Relaxed structures from a DFT study of Si2Cl6 adsorbed on Ni/Si-terminated NiSi(111) precovered with 1.3 iPr-amd per nm²

They can include metastable forms and reference structures, such as a clean host or a free molecule. Learned potentials proposed many of the starting structures, and made any amorphous part.

A slab (C16Cl6H34N4Ni56Si66), relaxed in rev-vdW-DF2 with the first 68 atoms held:
182
Lattice="12.7812 0 0 -2.3901 12.0786 0 0 0 30" pbc="T T F"
Si 12.391 1.375 6
Si 5.402 4.395 6
Si 11.195 7.415 6
Si 4.207 10.434 6
Ni 7.761 0.351 6.214
Ni 0.773 3.371 6.214
Ni 6.566 6.391 6.214
Ni -0.422 9.41 6.214
Si 2.795 2.331 6.349
Si 8.588 5.351 6.349
Si 1.6 8.37 6.349
Si 7.393 11.39 6.349
Si 8.068 2.721 6.425
Si 1.08 5.741 6.425
Si 6.873 8.76 6.425
Si -0.115 11.78 6.425
Ni 10.09 1.681 6.56
Ni 3.102 4.701 6.56
Ni 8.895 7.721 6.56
Ni 1.907 10.74 6.56
Si 5.46 0.657 6.774
Si 11.253 3.677 6.774
Si 4.265 6.697 6.774
Si 10.058 9.716 6.774
Ni 4.741 2.824 7.511
Ni 10.534 5.844 7.511
Ni 3.546 8.863 7.511
Ni 9.339 11.883 7.511
Ni 1.213 1.257 7.78
Ni 7.007 4.277 7.78
Ni 0.018 7.296 7.78
Ni 5.811 10.316 7.78
Si 7.483 0.404 8.517
Si 0.494 3.424 8.517
Si 6.288 6.443 8.517
Si -0.701 9.463 8.517
Ni 8.646 2.4 8.731
Ni 1.658 5.42 8.731
Ni 7.451 8.439 8.731
Ni 0.463 11.459 8.731
Si 10.668 1.36 8.866
Si 3.16 1.75 8.942
Si 3.68 4.379 8.866
Si 8.953 4.77 8.942
Si 9.473 7.399 8.866
Si 1.965 7.789 8.942
Si 2.485 10.419 8.866
Si 7.758 10.809 8.942
Ni 5.182 0.71 9.077
Ni 10.975 3.73 9.077
Ni 3.987 6.749 9.077
Ni 9.78 9.769 9.077
Si 6.345 2.706 9.291
Si -0.643 5.725 9.291
Si 5.15 8.745 9.291
Si -1.838 11.765 9.291
Ni -0.167 1.853 10.028
Ni 5.627 4.873 10.028
Ni -1.362 7.892 10.028
Ni 4.432 10.912 10.028
Ni 9.087 0.286 10.296
Ni 2.099 3.305 10.296
Ni 7.892 6.325 10.296
Ni 0.903 9.345 10.296
Si 8.368 2.453 11.033
Si 1.38 5.472 11.033
Si 7.173 8.492 11.033
Si 0.185 11.512 11.033
Ni 3.735 1.419 11.215
Ni 9.516 4.439 11.216
Ni 8.322 10.496 11.235
Ni 2.507 7.481 11.262
Si 5.777 0.391 11.4
Si 11.541 3.385 11.404
Si 4.529 6.393 11.418
Si 10.355 9.439 11.412
Si 2.832 9.859 11.438
Si 11.023 0.787 11.471
Si 4.02 3.794 11.501
Ni -0.964 5.751 11.528
Si 9.809 6.826 11.472
Ni 4.828 8.763 11.528
Ni 6.054 2.751 11.576
Ni -2.126 11.806 11.592
Si 1.445 1.73 11.794
Si 7.231 4.746 11.795
Si 0.211 7.761 11.877
Si 6.021 10.771 11.854
Ni 0.71 3.918 12.522
Ni 6.493 6.922 12.52
Ni 7.708 0.916 12.604
Ni -0.499 9.976 12.621
Ni 9.95 2.378 12.844
Ni 1.776 11.426 12.83
Ni 2.939 5.376 12.873
Ni 8.728 8.387 12.851
Si 3.423 1.415 13.586
Si 9.207 4.437 13.598
Si 2.245 7.464 13.646
Si 8.091 10.507 13.594
Ni 11.518 0.517 13.711
Ni 4.513 3.511 13.729
Ni 10.309 6.528 13.688
Ni 3.337 9.544 13.658
Si -0.507 5.428 13.823
Si 5.245 8.396 13.817
Si 6.446 2.389 13.942
Si 3.746 11.897 13.947
Ni 1.065 1.65 13.993
Si 11.913 2.886 13.998
Ni 6.849 4.667 13.992
Si 4.905 5.881 14.036
Si 10.669 8.899 13.983
Si -1.733 11.456 13.977
Ni 5.77 10.745 14.139
Ni -0.071 7.77 14.178
Si 9.309 0.675 14.269
Si 2.286 3.568 14.272
Si 8.082 6.586 14.283
Si 1.142 9.732 14.275
H 9.341 2.874 15.743
H 1.241 11.992 15.671
H 6.453 8.706 15.826
N 9.043 0.888 16.057
H -1.113 6.195 16.125
N 0.916 10.021 16.05
N 6.203 10.71 16.113
N -0.049 7.928 16.187
H 1.232 5.582 16.506
C 9.22 2.245 16.642
H 3.358 11.085 16.636
C 1.198 11.382 16.59
C 6.361 9.362 16.715
H 7.064 2.533 16.79
C 0.444 8.98 16.803
H 4.228 8.965 16.796
C 6.481 11.816 16.772
H 11.363 1.964 16.947
C -0.562 6.739 16.91
H 8.514 9.596 16.946
H -0.922 11.709 16.991
H 5.187 0.545 17.329
C 2.572 11.548 17.25
H 2.521 0.999 17.383
C 7.975 2.789 17.352
Cl 4.212 3.7 17.401
H 8.034 3.889 17.389
C 0.563 5.801 17.355
C 5.113 8.867 17.444
C 0.056 11.98 17.419
C 10.507 2.431 17.456
H 10.716 3.509 17.541
H 7.861 8.034 17.49
C 7.671 9.119 17.474
H 0.14 4.846 17.704
H 5.238 7.8 17.684
H 10.474 7.808 17.656
C 11.155 7.008 17.984
H 10.553 6.094 18.11
H 1.175 6.216 18.171
C 0.541 9.072 18.306
H 2.628 11.126 18.266
C 6.634 11.85 18.271
H 7.864 2.43 18.386
H 4.918 9.406 18.384
H 10.433 2.028 18.476
H 7.66 9.468 18.516
H 0.084 11.678 18.476
H 1.342 9.751 18.606
H 7.697 11.835 18.553
H 8.583 0.685 18.68
H 0.749 8.089 18.737
H -0.401 9.438 18.74
H 6.136 10.996 18.735
H -1.22 7.27 18.97
Si 4.008 3.504 19.422
Cl 6.597 5.95 19.761
Cl 2.045 3.156 19.909
Cl 5.153 1.94 20.111
Cl 3.431 6.992 20.121
Si 4.743 5.454 20.486
Cl 4.864 5.155 22.511

A slab (C16Cl6H34N4Ni56Si66), relaxed in rev-vdW-DF2 with the first 68 atoms held:
182
Lattice="12.7812 0 0 -2.3901 12.0786 0 0 0 30" pbc="T T F"
Si 12.391 1.375 6
Si 5.402 4.395 6
Si 11.195 7.415 6
Si 4.207 10.434 6
Ni 7.761 0.351 6.214
Ni 0.773 3.371 6.214
Ni 6.566 6.391 6.214
Ni -0.422 9.41 6.214
Si 2.795 2.331 6.349
Si 8.588 5.351 6.349
Si 1.6 8.37 6.349
Si 7.393 11.39 6.349
Si 8.068 2.721 6.425
Si 1.08 5.741 6.425
Si 6.873 8.76 6.425
Si -0.115 11.78 6.425
Ni 10.09 1.681 6.56
Ni 3.102 4.701 6.56
Ni 8.895 7.721 6.56
Ni 1.907 10.74 6.56
Si 5.46 0.657 6.774
Si 11.253 3.677 6.774
Si 4.265 6.697 6.774
Si 10.058 9.716 6.774
Ni 4.741 2.824 7.511
Ni 10.534 5.844 7.511
Ni 3.546 8.863 7.511
Ni 9.339 11.883 7.511
Ni 1.213 1.257 7.78
Ni 7.007 4.277 7.78
Ni 0.018 7.296 7.78
Ni 5.811 10.316 7.78
Si 7.483 0.404 8.517
Si 0.494 3.424 8.517
Si 6.288 6.443 8.517
Si -0.701 9.463 8.517
Ni 8.646 2.4 8.731
Ni 1.658 5.42 8.731
Ni 7.451 8.439 8.731
Ni 0.463 11.459 8.731
Si 10.668 1.36 8.866
Si 3.16 1.75 8.942
Si 3.68 4.379 8.866
Si 8.953 4.77 8.942
Si 9.473 7.399 8.866
Si 1.965 7.789 8.942
Si 2.485 10.419 8.866
Si 7.758 10.809 8.942
Ni 5.182 0.71 9.077
Ni 10.975 3.73 9.077
Ni 3.987 6.749 9.077
Ni 9.78 9.769 9.077
Si 6.345 2.706 9.291
Si -0.643 5.725 9.291
Si 5.15 8.745 9.291
Si -1.838 11.765 9.291
Ni -0.167 1.853 10.028
Ni 5.627 4.873 10.028
Ni -1.362 7.892 10.028
Ni 4.432 10.912 10.028
Ni 9.087 0.286 10.296
Ni 2.099 3.305 10.296
Ni 7.892 6.325 10.296
Ni 0.903 9.345 10.296
Si 8.368 2.453 11.033
Si 1.38 5.472 11.033
Si 7.173 8.492 11.033
Si 0.185 11.512 11.033
Ni 3.711 1.452 11.225
Ni 9.505 4.454 11.245
Ni 2.541 7.458 11.232
Ni 8.318 10.478 11.215
Si 5.7 0.349 11.423
Si 11.529 3.379 11.426
Si 4.044 3.806 11.438
Si 4.567 6.41 11.421
Si 9.83 6.822 11.447
Si 10.346 9.436 11.39
Si 11.005 0.773 11.497
Ni 6.033 2.712 11.522
Si 2.814 9.846 11.513
Ni -0.933 5.751 11.575
Ni 4.854 8.78 11.582
Ni -2.14 11.802 11.579
Si 1.437 1.698 11.718
Si 0.257 7.754 11.787
Si 6.03 10.781 11.793
Si 7.204 4.733 11.878
Ni 7.675 0.876 12.518
Ni -0.485 9.932 12.503
Ni 0.69 3.891 12.598
Ni 6.492 6.946 12.626
Ni 8.755 8.405 12.819
Ni 9.906 2.328 12.861
Ni 2.959 5.331 12.851
Ni 1.715 11.449 12.919
Ni 4.571 3.463 13.63
Si 9.271 4.442 13.616
Si 2.234 7.393 13.631
Si 7.978 10.438 13.596
Ni 11.469 0.44 13.725
Ni 10.331 6.527 13.67
Ni 3.309 9.519 13.724
Si 6.512 2.402 13.81
Ni 0.993 1.523 13.851
Si -0.558 5.364 13.92
Si -1.786 11.344 13.937
Si 11.86 2.801 14.008
Si 4.903 5.816 13.983
Ni -0.123 7.633 13.986
Si 5.247 8.411 13.96
Si 10.743 8.874 13.958
Ni 5.636 10.681 13.992
Si 3.712 11.903 13.993
Si 3.467 1.312 14.126
Si 2.356 3.435 14.144
Ni 6.97 4.752 14.192
Si 1.089 9.55 14.226
Si 9.255 0.522 14.29
Si 8.144 6.73 14.261
H 1.146 5.101 15.686
H 8.746 8.873 15.699
H 1.644 11.515 15.864
N 3.322 1.337 16.027
N 2.224 3.397 15.973
N 8.07 6.988 16.052
H 6.593 2.902 16.15
N 7.247 4.837 16.198
C 1.523 4.566 16.578
H 3.324 5.786 16.597
C 8.541 8.286 16.611
C 3.739 0.081 16.711
C 2.712 2.344 16.668
H 6.545 9.135 16.717
H 8.979 2.858 16.795
C 7.762 5.888 16.803
H -0.699 11.433 16.769
C 6.943 3.592 16.939
H 10.577 7.543 16.907
H 5.773 0.778 16.996
H -0.28 3.402 16.981
C 2.463 5.565 17.247
H 4.863 4.042 17.255
C 7.446 9.063 17.342
H 10.331 9.246 17.332
C 0.276 4.248 17.412
H -0.387 5.128 17.382
H 1.911 6.504 17.401
C 9.872 8.245 17.378
Cl 3.697 8.784 17.405
C 0.207 11.4 17.395
C 8.166 2.885 17.538
H 7.8 10.088 17.535
H 0.498 10.342 17.493
C 5.007 0.221 17.555
H 7.9 1.841 17.771
H 3.022 11.299 17.75
C 5.734 3.755 17.863
C 2.501 2.303 18.157
H 2.838 5.23 18.226
C 8.129 5.909 18.266
H 7.171 8.619 18.311
H 1.492 1.923 18.379
H 5.514 2.801 18.36
H 9.215 5.75 18.362
H 9.756 7.986 18.439
H -0.041 11.772 18.397
H 4.85 0.707 18.529
H 8.552 3.343 18.458
H 0.5 4.036 18.466
H 3.225 1.655 18.649
H 2.588 3.304 18.589
H 5.861 4.519 18.64
H 7.891 6.874 18.721
H 7.624 5.131 18.834
Cl 0.353 7.953 19.407
Si 3.916 8.706 19.433
Cl 4.862 6.956 19.958
Cl 5.051 10.287 20.08
Si 1.838 8.791 20.545
Cl 1.348 10.743 20.951
Cl 1.982 7.772 22.319

A slab (C16Cl6H34N4Ni56Si66), relaxed in rev-vdW-DF2 with the first 68 atoms held:
182
Lattice="12.7812 0 0 -2.3901 12.0786 0 0 0 30" pbc="T T F"
Si 12.391 1.375 6
Si 5.402 4.395 6
Si 11.195 7.415 6
Si 4.207 10.434 6
Ni 7.761 0.351 6.214
Ni 0.773 3.371 6.214
Ni 6.566 6.391 6.214
Ni -0.422 9.41 6.214
Si 2.795 2.331 6.349
Si 8.588 5.351 6.349
Si 1.6 8.37 6.349
Si 7.393 11.39 6.349
Si 8.068 2.721 6.425
Si 1.08 5.741 6.425
Si 6.873 8.76 6.425
Si -0.115 11.78 6.425
Ni 10.09 1.681 6.56
Ni 3.102 4.701 6.56
Ni 8.895 7.721 6.56
Ni 1.907 10.74 6.56
Si 5.46 0.657 6.774
Si 11.253 3.677 6.774
Si 4.265 6.697 6.774
Si 10.058 9.716 6.774
Ni 4.741 2.824 7.511
Ni 10.534 5.844 7.511
Ni 3.546 8.863 7.511
Ni 9.339 11.883 7.511
Ni 1.213 1.257 7.78
Ni 7.007 4.277 7.78
Ni 0.018 7.296 7.78
Ni 5.811 10.316 7.78
Si 7.483 0.404 8.517
Si 0.494 3.424 8.517
Si 6.288 6.443 8.517
Si -0.701 9.463 8.517
Ni 8.646 2.4 8.731
Ni 1.658 5.42 8.731
Ni 7.451 8.439 8.731
Ni 0.463 11.459 8.731
Si 10.668 1.36 8.866
Si 3.16 1.75 8.942
Si 3.68 4.379 8.866
Si 8.953 4.77 8.942
Si 9.473 7.399 8.866
Si 1.965 7.789 8.942
Si 2.485 10.419 8.866
Si 7.758 10.809 8.942
Ni 5.182 0.71 9.077
Ni 10.975 3.73 9.077
Ni 3.987 6.749 9.077
Ni 9.78 9.769 9.077
Si 6.345 2.706 9.291
Si -0.643 5.725 9.291
Si 5.15 8.745 9.291
Si -1.838 11.765 9.291
Ni -0.167 1.853 10.028
Ni 5.627 4.873 10.028
Ni -1.362 7.892 10.028
Ni 4.432 10.912 10.028
Ni 9.087 0.286 10.296
Ni 2.099 3.305 10.296
Ni 7.892 6.325 10.296
Ni 0.903 9.345 10.296
Si 8.368 2.453 11.033
Si 1.38 5.472 11.033
Si 7.173 8.492 11.033
Si 0.185 11.512 11.033
Ni 3.735 1.419 11.213
Ni 9.518 4.439 11.215
Ni 8.322 10.496 11.236
Ni 2.506 7.482 11.264
Si 5.778 0.392 11.4
Si 11.544 3.385 11.404
Si 4.527 6.393 11.418
Si 10.354 9.439 11.409
Si 2.832 9.86 11.439
Si 11.024 0.787 11.469
Si 4.019 3.794 11.505
Ni -0.963 5.751 11.528
Si 9.81 6.825 11.472
Ni 4.828 8.764 11.529
Ni 6.054 2.752 11.576
Ni -2.125 11.806 11.591
Si 1.444 1.731 11.794
Si 7.233 4.746 11.794
Si 0.21 7.762 11.877
Si 6.02 10.771 11.855
Ni 0.712 3.921 12.53
Ni 6.493 6.921 12.518
Ni 7.708 0.916 12.605
Ni -0.499 9.978 12.62
Ni 9.949 2.374 12.843
Ni 8.726 8.385 12.849
Ni 1.776 11.43 12.829
Ni 2.938 5.377 12.876
Si 3.423 1.42 13.582
Si 9.21 4.436 13.596
Si 8.089 10.501 13.596
Ni 11.52 0.514 13.706
Ni 4.514 3.513 13.732
Ni 10.311 6.528 13.687
Si 2.24 7.467 13.65
Ni 3.334 9.545 13.661
Si -0.498 5.439 13.822
Si 5.239 8.391 13.819
Si 6.446 2.389 13.944
Si 3.745 11.897 13.95
Ni 1.066 1.653 13.992
Si 11.912 2.885 13.993
Ni 6.852 4.666 13.99
Si 4.908 5.88 14.031
Si 10.665 8.903 13.978
Si -1.731 11.458 13.974
Ni 5.766 10.735 14.142
Ni -0.072 7.785 14.178
Si 9.312 0.661 14.263
Si 2.289 3.572 14.29
Si 8.083 6.585 14.281
Si 1.14 9.746 14.281
H 9.39 2.846 15.726
H 1.254 12.021 15.671
H 6.371 8.682 15.855
N 9.061 0.868 16.052
H -1.164 6.242 16.111
N 0.894 10.055 16.053
N 6.184 10.697 16.122
N -0.091 7.97 16.182
H 1.166 5.612 16.486
C 9.261 2.225 16.629
C 1.184 11.416 16.592
C 6.312 9.351 16.737
H 3.346 11.132 16.665
H 7.11 2.546 16.781
C 0.392 9.025 16.802
H 4.175 8.98 16.846
C 6.486 11.802 16.773
H 11.4 1.913 16.936
C -0.615 6.782 16.901
H 8.474 9.522 16.924
H -0.936 11.806 16.939
C 8.028 2.791 17.338
C 0.514 5.85 17.343
C 2.545 11.569 17.28
H 5.149 0.565 17.4
H 2.542 1.056 17.378
C 10.551 2.399 17.441
H 8.108 3.889 17.368
C 0.038 12.039 17.397
H 10.777 3.475 17.513
Cl 4.153 4.212 17.483
H 7.786 7.991 17.509
C 5.063 8.895 17.493
C 7.628 9.08 17.477
H 0.099 4.904 17.725
H 10.425 7.853 17.658
H 5.178 7.836 17.772
C 11.099 7.043 17.974
H 10.489 6.131 18.079
H 1.142 6.289 18.133
C 0.44 9.129 18.306
H 2.588 11.111 18.28
C 6.656 11.843 18.27
H 7.918 2.439 18.374
H 4.878 9.472 18.413
H 0.026 11.724 18.449
H 10.471 2.01 18.465
H 7.648 9.449 18.512
H 7.722 11.819 18.538
H 1.225 9.817 18.628
H 8.619 0.684 18.68
H -0.519 9.49 18.705
H 6.157 10.996 18.746
H 0.643 8.152 18.75
H -1.28 7.282 18.967
Si 4.868 4.313 19.39
Cl 6.549 5.491 19.468
Cl 5.312 2.424 20.069
Cl 3.009 7.228 20.339
Cl 1.508 4.252 20.697
Si 3.29 5.255 20.838
Cl 3.975 5.153 22.768

A slab (C16Cl6H34N4Ni56Si66), relaxed in rev-vdW-DF2 with the first 68 atoms held:
182
Lattice="12.7812 0 0 -2.3901 12.0786 0 0 0 30" pbc="T T F"
Si 12.391 1.375 6
Si 5.402 4.395 6
Si 11.195 7.415 6
Si 4.207 10.434 6
Ni 7.761 0.351 6.214
Ni 0.773 3.371 6.214
Ni 6.566 6.391 6.214
Ni -0.422 9.41 6.214
Si 2.795 2.331 6.349
Si 8.588 5.351 6.349
Si 1.6 8.37 6.349
Si 7.393 11.39 6.349
Si 8.068 2.721 6.425
Si 1.08 5.741 6.425
Si 6.873 8.76 6.425
Si -0.115 11.78 6.425
Ni 10.09 1.681 6.56
Ni 3.102 4.701 6.56
Ni 8.895 7.721 6.56
Ni 1.907 10.74 6.56
Si 5.46 0.657 6.774
Si 11.253 3.677 6.774
Si 4.265 6.697 6.774
Si 10.058 9.716 6.774
Ni 4.741 2.824 7.511
Ni 10.534 5.844 7.511
Ni 3.546 8.863 7.511
Ni 9.339 11.883 7.511
Ni 1.213 1.257 7.78
Ni 7.007 4.277 7.78
Ni 0.018 7.296 7.78
Ni 5.811 10.316 7.78
Si 7.483 0.404 8.517
Si 0.494 3.424 8.517
Si 6.288 6.443 8.517
Si -0.701 9.463 8.517
Ni 8.646 2.4 8.731
Ni 1.658 5.42 8.731
Ni 7.451 8.439 8.731
Ni 0.463 11.459 8.731
Si 10.668 1.36 8.866
Si 3.16 1.75 8.942
Si 3.68 4.379 8.866
Si 8.953 4.77 8.942
Si 9.473 7.399 8.866
Si 1.965 7.789 8.942
Si 2.485 10.419 8.866
Si 7.758 10.809 8.942
Ni 5.182 0.71 9.077
Ni 10.975 3.73 9.077
Ni 3.987 6.749 9.077
Ni 9.78 9.769 9.077
Si 6.345 2.706 9.291
Si -0.643 5.725 9.291
Si 5.15 8.745 9.291
Si -1.838 11.765 9.291
Ni -0.167 1.853 10.028
Ni 5.627 4.873 10.028
Ni -1.362 7.892 10.028
Ni 4.432 10.912 10.028
Ni 9.087 0.286 10.296
Ni 2.099 3.305 10.296
Ni 7.892 6.325 10.296
Ni 0.903 9.345 10.296
Si 8.368 2.453 11.033
Si 1.38 5.472 11.033
Si 7.173 8.492 11.033
Si 0.185 11.512 11.033
Ni 3.72 1.423 11.229
Ni 9.502 4.455 11.24
Ni 2.523 7.488 11.228
Ni 8.332 10.474 11.216
Si 5.732 0.353 11.412
Si 11.514 3.377 11.412
Si 4.533 6.412 11.422
Si 10.364 9.43 11.42
Si 2.852 9.837 11.447
Si 11.011 0.767 11.5
Ni 6.012 2.726 11.524
Si 4 3.823 11.489
Si 9.825 6.825 11.465
Ni -0.944 5.758 11.593
Ni 4.867 8.768 11.558
Ni -2.129 11.797 11.579
Si 0.239 7.74 11.725
Si 1.44 1.72 11.79
Si 6.04 10.779 11.788
Si 7.205 4.724 11.856
Ni 7.688 0.881 12.519
Ni 0.686 3.89 12.515
Ni 6.493 6.93 12.6
Ni -0.49 9.95 12.61
Ni 8.741 8.392 12.836
Ni 1.761 11.381 12.846
Ni 9.92 2.338 12.87
Ni 2.918 5.409 12.913
Si 3.407 1.355 13.625
Si 9.243 4.431 13.607
Ni 3.378 9.514 13.63
Si 8.016 10.461 13.595
Ni 11.489 0.475 13.735
Ni 4.498 3.473 13.697
Ni 10.3 6.503 13.704
Si 6.419 2.338 13.811
Ni -0.173 7.575 13.874
Si 5.279 8.415 13.918
Si -1.762 11.413 13.938
Ni 1.045 1.606 13.987
Si 11.89 2.84 14.015
Si -0.572 5.318 13.959
Si 4.918 5.832 13.961
Si 10.698 8.853 13.99
Ni 5.667 10.69 13.985
Si 3.713 11.876 13.996
Ni 6.933 4.69 14.15
Si 2.284 7.358 14.118
Si 2.275 3.515 14.229
Si 1.175 9.49 14.15
Si 9.264 0.539 14.286
Si 8.098 6.693 14.272
H 0.589 11.46 15.697
H 8.213 8.895 15.758
H 7.404 2.646 15.892
H 2.842 5.495 15.87
N 2.249 7.436 16.017
N 1.266 9.556 15.981
N 7.325 4.671 16.131
N 7.827 6.919 16.061
C 0.81 10.843 16.587
C 2.615 6.171 16.713
C 8.044 8.268 16.652
C 1.807 8.525 16.667
H 5.924 8.774 16.677
H -1.251 10.191 16.696
C 7.383 3.331 16.763
H 0.519 5.6 16.829
C 7.634 5.773 16.781
H 2.852 11.567 16.835
H 5.231 3.105 16.866
H 4.711 6.695 16.945
H 9.549 3.398 16.957
H 10.167 7.92 17.008
C 6.805 8.862 17.331
C -0.519 10.712 17.33
H 3.969 0.607 17.374
C 1.436 5.508 17.433
C 1.881 11.627 17.352
Cl 12.373 1.88 17.483
C 6.107 2.963 17.519
C 8.681 3.003 17.509
H 1.652 4.434 17.547
C 3.907 6.225 17.532
C 9.313 8.411 17.501
H 6.977 9.937 17.501
H -0.912 11.718 17.539
H 8.789 1.907 17.553
H 9.546 9.482 17.597
H 6.149 1.901 17.806
H 4.218 5.194 17.759
C 1.983 8.646 18.157
C 7.814 5.805 18.277
H 6.572 8.402 18.302
H -0.442 10.174 18.286
H 5.961 3.554 18.436
H 1.235 5.912 18.436
H 2.978 9.07 18.367
H 2.01 11.299 18.394
H 8.714 3.381 18.54
H 8.882 5.731 18.535
H 3.806 6.762 18.486
H 9.207 8.007 18.516
H 1.922 7.675 18.65
H 1.234 9.303 18.601
H 7.434 6.74 18.696
H 7.285 4.979 18.757
Si 12.144 2.296 19.467
Cl 2.963 2.66 19.553
Cl 11.606 4.266 19.713
Cl 10.694 1.101 20.295
Si 1.373 1.924 20.622
Cl -0.744 11.988 20.907
Cl 1.304 2.852 22.449
